Simulation summary

the reaction H2O2* → 2 OH* on Rh(111) precovered with 9.9 CO per nm², 1.01 nm² cell
functional: RPBE//rev-vdW-DF2
remark: any barrier to entering the layer is left out
apparent activation barrier, referenced to the gas-phase reactant: 0.66 eV

amorphous In-Ga-Zn-O (In:Ga:Zn = 3:2:1), O atom (bonded to 1 In and 2 Ga at 1.87 to 2.21 Å), defect-free, quenched sample 7
functional: r2SCAN with semicore states
remark: such values missed their lab check; a learned potential made the glass
electric quadrupole coupling constant C_Q of the O-17 nucleus: 5.70 MHz

Ti-for-Al substitution at the coincidence-site-lattice interface of RhAl(110) with O-terminated α-quartz SiO2(0001), most stable site, one solute atom per 1.25 nm², matched at 10:6 surface cells, rotated by 0°, SiO2 strained by 0.9% and -1.1%
functional: DFT-r2SCAN
remark: an idealized interface, with no sites tried inside the SiO2; the partner has distorted
distance from the Ti solute to the nearest O atom: 1.83 Å
distance from the Ti solute to the nearest Rh atom: 2.48 Å
Q_Bader(Ti solute): 1.69 e
Ti solute Voronoi volume: 14.1 Å^3

the aqueous cleavage of the Si-N bond of Si(NHSiH3)F2-NHSiH3 (a cluster model of silicon nitride) by water (helped by NH3), 3 further explicit waters, etchant at 1 mol/L, associative path
functional: PBE0-D3(BJ)/SMD//B3LYP-D4
remark: this method missed its lab check
ΔG_PC relative to isolated reactants (T = 25 °C): -37.9 kJ mol⁻¹

diamond (carbon), substitutional Nb (NbC), charge -1, spin 1, about Td symmetry, nucleus: C with 4 C at 1.53 to 1.55 Å, 4.38 Å from the atom with the most spin, mean of 12 alike
functional: DFT-HSE06
smallest-magnitude principal value of the ¹³C hyperfine tensor: 1.86 MHz
middle principal component of the carbon-13 HFC tensor (ordered by magnitude): 1.90 MHz
largest-magnitude principal value of the ¹³C hyperfine tensor: 2.54 MHz
core-polarization correction to the ¹³C Fermi-contact hyperfine coupling: 0.05 MHz

zirconium(III) nitride (ZrN) (space group No. 225), random distribution of F on the N sublattice, 12.0 per 100 lattice sites, or 24% of the N sites
functional: DFT-PBEsol
remark: many defects may have changed form on relaxing
theoretical density: 7.07 g cm⁻³
(V − V_perfect)/V_perfect at equal number of lattice sites (uncertainty ≥ 0.5 pp): 5.8 %

amorphous Si40O70 (SiOₓ, x = 1.75), reaction Si-Si + H2 → Si-H + H-Si of one molecule with one Si-Si bond, at one 2.33 Å bond picked for a low transition state and as typical, with the attacked Si bonded to 3 O and 1 Si, and the leaving Si to 2 O and 2 Si at angles of 103°, 113° and 114° to the bond
functional: rev-vdW-DF2 on r2SCAN+rVV10 geometries
remark: the same calculation in r2SCAN+rVV10 missed its lab check on reaction energies; the glass is a bond-switching model
energy of the product minus that of the free molecule plus the empty glass: 0.62 eV

gaseous GaMe3(thf), name: trimethyl(tetrahydrofuran)gallium
functional: binary-encounter-Bethe (BEB) theory on Hartree-Fock orbitals with an ωB97M-V threshold
remark: not checked against measurements
total electron-impact ionization cross section at 10 eV: 0.430 Å²
total electron-impact ionization cross section at 12 eV: 1.12 Å²
total electron-impact ionization cross section at 15 eV: 2.93 Å²
total electron-impact ionization cross section at 20 eV: 7.90 Å²
total electron-impact ionization cross section at 30 eV: 15.4 Å²
total electron-impact ionization cross section at 50 eV: 21.9 Å²

2H-aluminium nitride, Y incorporated on the Al sublattice neighboring a N vacancy (YAl–VN), charge -2, spin 1/2, about Cs symmetry, nucleus: Al with 4 N at 1.86 to 1.90 Å, 5.3 Å from the atom with the most spin, mean of 2 alike
functional: DFT-HSE06
remark: the isotropic part lacks core polarization
²⁷Al Fermi contact coupling A_iso: 36.1 MHz
²⁷Al dipolar hyperfine coupling b (A_∥ = a_iso + 2b): 2.13 MHz

ruthenium monoaluminide (RuAl) (space group No. 221), W diffusion via vacancies, starting from W on Ru's site and a vacancy of Ru, whose lowest pair has W moved to Al's site
functional: RPBE on r2SCAN geometries
remark: not checked against measurements; the host rearranges differently round the pair and the lone vacancy
solute–vacancy binding energy (positive = attractive): 0.72 eV

monoclinic ZrO2 (space group P21/c), Ga on Zr's site next to a vacancy of O, charge 0, spin 1/2, on the O site with 3 Zr at a mean 2.09 Å, about C1 symmetry, nucleus: O with 4 Zr at 2.11 to 2.28 Å, 4.97 Å from the atom with the most spin
functional: DFT-HSE06
remark: this charge is never the stable one
¹⁷O isotropic hyperfine coupling constant: -6.29 MHz
¹⁷O anisotropic HFCC A_aniso (A∥ = A_iso + 2A_aniso): -1.05 MHz
¹⁷O quadrupolar coupling constant C_Q: -0.74 MHz
η_Q: 0.86
spin density integrated over the atom's Voronoi cell: 0.008 electrons
PAW-sphere s spin population of the atom: 0.001 electrons

Si dangling bond back-bonded to three Si atoms near the SiO2/Si(001) interface, 0.7 Å into the Si from interface 2, total charge 0, reaction: Si-F + H2O → Si-OH + HF
functional: HISS
remark: one path at one site in one model; not checked against measurements
initial state (IS) energy with the noninteracting neutral passivated defect and H2O gas molecule as the reference: -0.10 eV
energy of the transition state with respect to a lone neutral passivated site and a free H2O molecule: 1.17 eV
E_FS relative to isolated neutral passivated site + H2O(g): 0.15 eV

indium gallium zinc oxide (InGaZnO4) (space group No. 10), antisite Ga on the Zn sublattice neighboring a native O interstitial (Ga(Zn)–O(i)), with its cations ordered, net spin 1 μB at charge 0 and 0 μB at charge -1
functional: DFT-HSE06
remark: one charge is never the lowest (negative U)
(0/−1) CTL above the VBM: 1.71 eV
(0/−1) CTL below the CBM: 1.31 eV

bare (110)-oriented tungsten surface, Cl atom (bonded to Zr, and to 3 W of the surface) of intact adsorbed ZrCl4, coverage 0.88 per nm²
functional: r2SCAN ΔSCF on r2SCAN+rVV10 geometries
remark: its lab check passed, but had no case like this; partly dissociated, with a bond stretched by over 18%
Cl 2p3/2 core-level binding energy relative to E_F (calibrated against one experimental peak): 199.67 eV

Mo(110) with no preadsorbed species, band of the C-H stretch of CH3 bonded to two Mo and Pt (the 2nd highest in wavenumber of 3 such; one mode per cell) at the reacting site after the step Pt(MeCp)Me3 → Pt(MeCp)Me2* + Me*, 1.1 nm² cell
functional: DFT-PBEsol
remark: not checked against measurements; other bonds also changed, which the equation doesn't show; the product may have lower forms
surface-normal component of the infrared intensity per cell: 0.2 km/mol

amorphous In-Ga-Zn-O (In:Ga:Zn = 2:3:1), O atom (of a hydroxyl; neighbours Ga at 1.88 Å (which has 4 O), In at 2.15 Å (6 O); H at 0.988 Å; 0.99 Å from the defect) at interstitial H (charge +1; as a hydroxyl; nearest metals Ga at 2.4 Å, In at 2.5 Å, Ga at 2.5 Å, Ga at 2.8 Å and Ga at 3.0 Å)
functional: DFT-r2SCAN
remark: not checked against measurements; a learned potential made the glass; includes a lasting rearrangement of the glass; without the cell's charged background, about 0.2 eV higher per unit of positive charge; with the core hole its sign may differ
initial-state chemical shift of the O 1s binding energy from its mean in the defect-free film: 1.00 eV
initial-state O 1s core-level binding energy shift relative to the same atom in the defect-free structure: 1.14 eV

α-cristobalite SiO2(101) with 4.9 single silanols per nm², band of the O-H stretch of OH bonded to Si (one mode per cell) at the reacting site after the step Hf-O-H* + ZrCl4 → Hf-O-ZrCl3* + HCl (earlier: HfCl4 binds at O-H and loses Cl as HCl, then H2O replaces the grafted group's Cl with OH, releasing HCl (three times)), 1.6 nm² cell
functional: rev-vdW-DF2
remark: such values missed their lab check in r2SCAN+rVV10; the product may have lower forms
harmonic vibrational wavenumber ν̃: 3665 1/cm

HfO2, polar orthorhombic Pca21 structure, O sublattice 3.12% vacant with no charge compensation, clamped to the polar phase's (111) plane at +2% biaxial strain, in its own lowest orientation, Hf32O62 cell
functional: DFT-r2SCAN
remark: not checked against measurements
theoretical E_g (counting any defect levels): 1.50 eV

polar orthorhombic hafnium(IV) oxide (space group No. 29), Zr incorporated on the Hf sublattice neighboring a native O interstitial (Zr(Hf)–O(i)), charge -1, spin 1/2, about C1 symmetry, nucleus: Hf with 8 O at 2.06 to 2.48 Å, 2.1 Å from the atom with the most spin
functional: DD-PBE0 on HSE06 geometries
remark: this charge is never the stable one; the electron may be partly the host's own; the isotropic part lacks core polarization
A_iso(¹⁷⁷Hf): -24.2 MHz
¹⁷⁷Hf anisotropic hyperfine parameter b (A∥ = a + 2b): 0.91 MHz

I loss from SiI3N(C(CH3)(NCH(CH3)2))(CH(CH3)2)* to give SiI2N(C(CH3)(NCH(CH3)2))(CH(CH3)2)* + I* on CoSi2(110) (Co/Si-terminated)
functional: optB88-vdW//rev-vdW-DF2
remark: not checked against measurements; a lower, chelated state may have been missed
ΔE_rxn (species adsorbed separately): -1.86 eV

hexagonal La2O3 (space group P-3m1), Hf on La's site next to Sr on La's site, charge +1, spin 1/2, about C1 symmetry, nucleus: La with 7 O at 2.33 to 2.75 Å, 2.66 Å from the atom with the most spin
functional: DFT-HSE06
remark: a lower, rearranged state exists
spin density integrated over the atom's Voronoi cell: 0.008 electrons
PAW-sphere s spin population of the atom: 0.001 electrons
site-projected net spin of p character (PAW sphere): 0.007 electrons
d-orbital spin population in the atom's PAW sphere: -0.001 electrons
atomic f spin population ρ_f (PAW sphere): 0.002 electrons

zincblende cadmium(II) telluride, P incorporated on the Te sublattice neighboring P incorporated on the Te sublattice (PTe–PTe), charge +2, C1 symmetry
functional: PBEsol at r2SCAN's lattice
P-P bond distance at the defect in a 64-site cell with one k-point: 2.218 Å

adsorbate-free cubic-phase TaN(100) with structural distortion, surface N atom (bonded to 4 Ta, and to Hf of the adsorbate; 0.2 Å above the adsorbate-free surface's top heavy atom) beside intact adsorbed Hf(NEtMe)4, coverage 0.65 per nm²
functional: r2SCAN on r2SCAN+rVV10 geometries
remark: the thin slab distorts; the surface is metastable, as it has a lower form
initial-state Bader charge of N (no core hole): -1.67 e
atoms-in-molecules (AIM) charge on N with the core vacancy present and its charge counted: -1.41 e

pristine rutile GeO2(110) after adsorption of 8.4 HBr/nm², 1.07 nm² cell
functional: r2SCAN+rVV10
remark: a rebuilt layer, which a real surface needn't reach; from a provisional projection; sensitive to the slab's thickness
mean ICOHP per Br-Ge bond, added Br with 1 Ge neighbors: -6.25 eV
ICOBI-derived mean bond order of Br–Ge bonds formed by added Br having 1 Ge in the first coordination shell: 0.92